Within optB88-vdW//rev-vdW-DF2, the transfer of one chlorine atom from AlCl₃* to the surface, leaving AlCl₂*, on Br-modified Al₃Sc(111) (Al/Sc-terminated, 7.7 preadsorbed Br/nm²) (1.16 nm² cell) (remark: the same calculation in rev-vdW-DF2 missed its lab check on clean surfaces' barriers; the saddle has no imaginary mode on a rigid slab; it binds differently on the clean surface) is found to have a transition-state energy relative to that on the clean surface, both referenced to the gas phase of 2.31 eV.
Within r2SCAN+rVV10//rev-vdW-DF2, (CH$_{3}$)$_{3}$CN ligand loss, Mo((CH$_{3}$)$_{3}$CN)2(N(CH$_{3}$)$_{2}$)2* → Mo((CH$_{3}$)$_{3}$CN)(N(CH$_{3}$)$_{2}$)2* + (CH$_{3}$)$_{3}$CN*, on the (110) surface of molybdenum carrying 5.7 preadsorbed CH$_{3}$ per nm² (A = 1.75 nm²) (remark: the same calculation in rev-vdW-DF2 missed its lab check on clean surfaces' barriers; getting through the layer probably has a higher barrier; it binds differently on the clean surface) is found to have a transition-state energy relative to that on the clean surface, both referenced to the gas phase of 4.27 eV.
the reaction Ir(MeCp)(chd)* → Ir(chd)* + (MeCp)* on Ir(211) precovered with 7.7 CO per nm² (1.82 nm² cell, chd: 1,3-cyclohexadiene) was studied in rev-vdW-DF2 (remark: this method missed its lab check on clean surfaces' barriers; it binds differently on the clean surface), where its transition-state energy relative to that on the clean surface, both referenced to the gas phase equals 2.49 eV.
Within RPBE//rev-vdW-DF2, SiH$_{3}$CH$_{3}$_ad → CH$_{3}$_ad + SiH$_{3}$_ad on Br-precovered TaSi$_{2}$(10$\bar{1}$2) (Si-term., 7.9 Br_ad/nm²) (A = 1.53 nm²) (remark: the layer has a lower arrangement that the search missed; the surface itself rearranges; the layer rearranges into a higher form than its reference, and a lower one may exist; may include a further rebuilding of the surface; the clean surface's value is doubtful) is found to have a transition-state energy relative to that on the clean surface, both referenced to the gas phase of 3.94 eV.
the reaction SiCl4* → SiCl3* + Cl* on Si-terminated C54-TiSi2(111) precovered with 1.7 C6H6 per nm² (1.82 nm² cell) was studied in r2SCAN+rVV10//rev-vdW-DF2 (remark: the same calculation in rev-vdW-DF2 missed its lab check on clean surfaces' barriers; the clean surface's cell may differ in width), where its transition-state energy relative to that on the clean surface, both referenced to the gas phase equals -0.19 eV.
the reaction Mo((CH3)3CN)2(N(CH3)2)2* + H* → Mo((CH3)3CN)2(N(CH3)2)* + HN(CH3)2* on Si-terminated tetragonal MoSi2(112) precovered with 4.8 H per nm² (A = 1.65 nm²) was studied in RPBE//rev-vdW-DF2 (remark: the surface itself rearranges; the clean surface's cell may differ in width), where its transition-state energy relative to that on the clean surface, both referenced to the gas phase equals 0.15 eV.
the reaction H$_{2}$* + F* → HF* + H* on Al/Rh-terminated RhAl(110) precovered with 9.9 F per nm² (A = 1.01 nm²) was studied in RPBE//rev-vdW-DF2 (remark: the layer has a lower arrangement that the search missed; the barrier may be too high, as the path starts above the reactants' lowest state; the surface itself rearranges; the search may have missed a lower arrangement of the layer; may include a further rebuilding of the surface; only an estimate, as no saddle converged; the clean surface's value is doubtful; it binds differently on the clean surface), where its transition-state energy relative to that on the clean surface, both referenced to the gas phase equals 0.49 eV.
Within RPBE//rev-vdW-DF2, the surface reaction Al(CH$_{3}$)$_{2}$Cl_ad → Al(CH$_{3}$)$_{2}$_ad + Cl_ad on Al-terminated Al$_{3}$Ti(110) in the presence of 8.6 coadsorbed Br per nm² (A = 1.4 nm²) (remark: the layer has a lower arrangement that the search missed; the surface itself rearranges; counts from the reactant's rearranged layer; the top may be too high, as its layer is in a higher form than the reactant's; may include a further rebuilding of the surface; it binds differently on the clean surface; the clean surface's value is doubtful) is found to have a transition-state energy relative to that on the clean surface, both referenced to the gas phase of 2.41 eV.
the reaction Ru(hfac)2(CO)2* → Ru(CF3C(O)CC(CF3)O)(hfac)(CO)2* + H* on Ru(0001) precovered with 13.2 Al per nm² (1.59 nm² cell, hfac: hexafluoroacetylacetonate) was studied in r2SCAN+rVV10//rev-vdW-DF2 (remark: the same calculation in rev-vdW-DF2 missed its lab check on clean surfaces' barriers; the barrier may be too high, as the path starts above the reactants' lowest state; the surface itself rearranges; the layer rearranges into a higher form than its reference, and a lower one may exist; the search may have missed a lower arrangement of the layer; the clean surface was searched harder than the layer), where its transition-state energy relative to that on the clean surface, both referenced to the gas phase equals 1.59 eV.
Within RPBE//rev-vdW-DF2, the reaction Rh(C2H4)2(acac)* → Rh(C2H4)2* + acac* on Rh(211) precovered with 11.2 B per nm² (1.78 nm² cell, acac: acetylacetonate) (remark: it binds differently on the clean surface) is found to have a transition-state energy relative to that on the clean surface, both referenced to the gas phase of 0.25 eV.
Within RPBE//rev-vdW-DF2, the SiH$_{3}$Cl* → SiH$_{2}$Cl* + H* elementary reaction on Si-terminated PtSi ((011) facet, axes b < a < c) with an Si precoverage of 15.8 per nm² (A = 1.58 nm²) (remark: the search may have missed a lower arrangement of the layer; the clean surface was searched harder than the layer) is found to have a transition-state energy relative to that on the clean surface, both referenced to the gas phase of 0.21 eV.
Within r2SCAN+rVV10//rev-vdW-DF2, the reaction Cu(Me-amd)* → Cu* + Me-amd* on Al-terminated θ-CuAl2(001) precovered with 21.9 Cu per nm² (1.46 nm² cell, Me-amd: N,N'-dimethylacetamidinate) (remark: the same calculation in rev-vdW-DF2 missed its lab check on clean surfaces' barriers; the layer has a lower arrangement that the search missed; the barrier may be too high, as the path starts above the reactants' lowest state; the surface itself rearranges; counts from the reactant's rearranged layer; the top may be too high, as its layer is in a higher form than the reactant's; the layer is metastable; the clean surface was searched harder than the layer; the clean surface's value is doubtful) is found to have a transition-state energy relative to that on the clean surface, both referenced to the gas phase of -0.20 eV.
Within r2SCAN+rVV10//rev-vdW-DF2, the reaction Ru(C6H6)(chd)* → Ru(cyclo[CCHCHCHCHCH])(chd)* + H* on Al-terminated RuAl(100) precovered with 6.2 CH3 per nm² (1.61 nm² cell, chd: 1,3-cyclohexadiene) (remark: the same calculation in rev-vdW-DF2 missed its lab check on clean surfaces' barriers; the barrier may be too high, as the path starts above the reactants' lowest state; it binds differently on the clean surface) is found to have a transition-state energy relative to that on the clean surface, both referenced to the gas phase of 1.15 eV.
Within optB88-vdW//rev-vdW-DF2, SiH$_{3}$N(CH$_{3}$)$_{2}$* → SiH$_{2}$N(CH$_{3}$)$_{2}$* + H* on CoSi(100) (Co/Si-terminated) with 2.6 nm⁻² of preadsorbed acetylacetonate (1.56 nm² cell, acac: acetylacetonate) (remark: the same calculation in rev-vdW-DF2 missed its lab check on clean surfaces' barriers; it binds differently on the clean surface; the clean surface's cell may differ in width) is found to have a transition-state energy relative to that on the clean surface, both referenced to the gas phase of 1.56 eV.
Within r2SCAN+rVV10//rev-vdW-DF2, TaCl* dissociation to Ta* + Cl* on Al-terminated Al$_{3}$Ta(110) at a preadsorbed C density of 8.6 nm⁻² (A = 1.4 nm²) (remark: the same calculation in rev-vdW-DF2 missed its lab check on clean surfaces' barriers; the layer has a lower arrangement that the search missed; the saddle has no imaginary mode on a rigid slab; the surface itself rearranges; may include a further rebuilding of the surface) is found to have a transition-state energy relative to that on the clean surface, both referenced to the gas phase of -3.09 eV.
Si$_{2}$Cl$_{6}$* → 2 SiCl$_{3}$* over Mo-covered, Si-terminated Mo$_{3}$Si(110) at an Mo density of 17.7 nm⁻² (A = 1.35 nm²) was studied in r2SCAN+rVV10//rev-vdW-DF2 (remark: the same calculation in rev-vdW-DF2 missed its lab check on clean surfaces' barriers; only an estimate, as no saddle converged; a reactant or product has no intact minimum; the clean surface's value is doubtful; it binds differently on the clean surface), where its transition-state energy relative to that on the clean surface, both referenced to the gas phase equals -1.48 eV.